Within DFT (LDA), tetragonal TlAlPAs in P4̄m2 is found to have a volume of 24.3 Å³ per atom.
Within rev-vdW-DF2, trigonal Ca122 in P3̄m1 (remark: not the ground state) is found to have a density of states within about 0.2 eV of the Fermi level of 0.750 states/eV per atom, a spin polarisation near the Fermi level of -35.63 % and a largest spin moment on one atom of 2.418 μB. Experimentally, CaFe2As2 (orthorhombic) has an ordered moment of 0.8 μB (for Fe, antiferromagnetic low-temperature phase).